DFT results

r2SCAN, for one domain at 0 K run on La3BiSe6 in Cmc21 finished: size of the longitudinal piezoelectric coefficient d along c = 13.4 pC/N
r2SCAN+DMFT at 600 K with a fixed double counting run on hexagonal Fe₃MnTa₂ in P6₃/mmc, #194 finished: daylight transmittance of a metal's 10 nm film by DMFT = 13 %, paramagnet's gap in DMFT's optics = 0.0 eV, weight of the conductivity under 0.5 eV by DMFT, as a share of the bands' = 93 %, absorption coefficient at 5000 nm by DMFT = 30.5 per μm, reflectance at 5000 nm by DMFT = 85 %, solar absorptance of a flat surface by DMFT = 33.5 %
r2SCAN+rVV10 run on In8Se in I4/mmm, (211) surface finished: surface energy = 0.37 J/m²
DFT-HSE06 run on AgMg2InSe4 in Cm finished: computed least direct gap = 1.16 eV
DFT-HSE06 run on rhombohedral GdLaO₂ in R3̄m, #166 finished: computed band gap = 0.00 eV
DFT-r2SCAN run on BaY2Se4 in Pnma finished: computed band gap = 1.80 eV
DFT-r2SCAN run on Li2BaMg10 in Fmmm, (131) surface finished: surface energy = 0.67 J/m²
DFT-HSE06 run on tetragonal ZnNdAsO in P4/nmm, #129 finished: lattice thermal conductivity along a at 300 K by the Boltzmann equation in HSE06 = 7.89 W/(m K), lattice thermal conductivity along b at 300 K by the Boltzmann equation in HSE06 = 7.89 W/(m K), lattice thermal conductivity along c at 300 K by the Boltzmann equation in HSE06 = 2.86 W/(m K), free path beyond which half of the heat is carried at 300 K by the Boltzmann equation in HSE06 = 19.1 nm, mean lattice thermal conductivity with one isotope of each element at 300 K by the Boltzmann equation in HSE06 = 6.30 W/(m K), share of the heat-carrying phonons' scattering that is by four-phonon collisions at 300 K by the Boltzmann equation in HSE06 = 8.0 %
DFT-r2SCAN run on Ga2Si2O7 in C2/c finished: density = 4.21 g/cm³, energy above competing phases = 27 meV/atom, cohesive energy = 5.74 eV/atom
r2SCAN+U run on Ba3Fe2Ge4O14 in C2 finished: density = 5.17 g/cm³, energy above competing phases = 4 meV/atom
r2SCAN+rVV10 run on rhombohedral La₃Ba₅Te₈ in R3̄m, #166 finished: bulk modulus = 42 GPa
r2SCAN+U run on scheelite-type europium(II) molybdate finished: formation energy = -2.68 eV per atom
Boltzmann equation in r2SCAN, with Cu's mass set to 107.9 run on tetragonal GaCu₂BSe₄ in I4̄, #82, temperature: 300, mass of: Cu, mass: 107.9 finished: mean lattice thermal conductivity at 300 K by the Boltzmann equation in r2SCAN, with one element's mass changed = 3.84 W/(m K), lattice thermal conductivity in its best direction at 300 K by the Boltzmann equation in r2SCAN, with one element's mass changed = 3.93 W/(m K), lattice thermal conductivity in its worst direction at 300 K by the Boltzmann equation in r2SCAN, with one element's mass changed = 3.79 W/(m K), ratio of the best direction's lattice thermal conductivity to the worst's at 300 K by the Boltzmann equation in r2SCAN, with one element's mass changed = 1.04, mean lattice thermal conductivity with one isotope of each element at 300 K by the Boltzmann equation in r2SCAN, with one element's mass changed = 3.91 W/(m K), mean width of the phonons, as a share of their frequency, at 300 K by the Boltzmann equation in r2SCAN, with one element's mass changed = 2.30 %
DFT-r2SCAN run on triclinic AgSe₆Br₂(111) slab in P1̄, #2 finished: ionization potential = 5.79 eV
DFT-r2SCAN run on orthorhombic Ni₃Zr₂P₃ in Pnma, #62 finished: net magnetic moment = 0.00 μB per atom
DFT-r2SCAN run on layered perovskite strontium pyroniobate(010) slab in Cmc2₁, #36 finished: ionization potential = 6.86 eV